Computed values

At the PBEsol on HSE06 geometries level, Mn on Ga's site in zinc-blende GaAs (F-43m) (charge 0, spin 2, about C3v symmetry, nucleus: As with 3 Ga at 2.43 to 2.44 Å and 1 Mn at 2.52 Å, 2.52 Å from the atom with the most spin) (remark: rough, as it's sensitive to the k-mesh; the isotropic part lacks core polarization; in a test radical the isotropic part was over 25% off the all-electron value) shows an A$_{iso}$(⁷⁵As) of 0.59 MHz and a ⁷⁵As anisotropic hyperfine constant b (A∥ = a + 2b) of -8.63 MHz.